{"formula": "Pr2O2S", "sg": "P-3m1", "xc": "PBEsol", "volume [Å³ per atom]": 17.5}
{"formula": "BeCu2PbTe4", "sg": "Ama2", "xc": "HSE06", "remark": "doubtful: it includes the strain energy of another functional's geometry", "energy relative to the I-4 order [meV/atom]": 22.06}
{"formula": "Ba2CdAs2", "sg": "Ibam", "case": "lattice parameters set to Ba2MgAs2 values", "xc": "PBEsol", "mean electron effective mass [electron masses]": 0.47}
{"formula": "C4F6", "sg": "R-3m", "case": "at 1.5 GPa", "xc": "HSE06+D3", "remark": "doubtful", "mean electron effective mass [electron masses]": 5.35}
{"formula": "PuAl2", "sg": "Fd-3m", "xc": "r2SCAN", "remark": "not the ground state", "net magnetic moment [μB per atom]": 1.92}
{"formula": "Rb2K2SnBi2", "sg": "R-3m", "xc": "r2SCAN", "volume [Å³ per atom]": 50.7}
{"formula": "Hg5S2Te3", "sg": "I-4m2", "case": "+3.38% shear strain between [001] and [110]", "xc": "PET-OMat-S (machine-learned potential)", "energy relative to the unstrained cell [meV/atom]": 1.900, "shear stress [GPa]": 0.548}
{"formula": "Sc2InS", "sg": "R-3m", "xc": "r2SCAN+D3(BJ)-ATM", "formation energy [eV per atom]": -1.39}
{"formula": "B2Al4Sb3As3", "sg": "P3m1", "xc": "r2SCAN", "volume [Å³ per atom]": 22.5}
{"formula": "SrCaPd2CuGe3", "sg": "P1", "case": "+2% uniaxial strain along [001], other dimensions held", "xc": "BLYP", "density of states within about 0.4 eV of the Fermi level [states/eV per atom]": 0.562}
{"formula": "NaNdO2", "sg": "R-3m", "xc": "PBEsol", "volume [Å³ per atom]": 14.7}
{"formula": "Na2SrBe2F8", "sg": "R-3m", "case": "under +1.2% shear between [11-20] and [1-100]", "xc": "PBEsol", "remark": "doubtful: the cell's symmetry or starting geometry may have kept it from a lower structure", "calculated smallest direct gap [eV]": 7.018}
{"formula": "Ag3Pd5", "sg": "C2/m", "case": "C2/m order with 46% unlike pairs", "xc": "vdW-DF3-opt2", "density of states within about 0.2 eV of the Fermi level [states/eV per atom]": 0.888}
{"formula": "InGa7Se5S3", "sg": "P3m1", "case": "at 4.5 GPa", "xc": "HSE06+D3", "lattice constant a [Å]": 3.647, "lattice constant c [Å]": 30.16, "density [g/cm³]": 5.228, "mean distance to the nearest neighbour [Å]": 2.398, "shortest distance from S to its first shell of neighbours [Å]": 2.336, "longest distance from S to its first shell of neighbours [Å]": 2.454}
{"formula": "Mg2CdZn2Se5", "sg": "I-4m2", "xc": "LMBJ", "hole mass (harmonic mean over directions) [m_e]": 0.578}
{"formula": "Al4As3N", "sg": "Pm-3m", "case": "on the lattice of Ga4As3N", "xc": "r2SCAN", "calculated band gap [eV]": 0.00}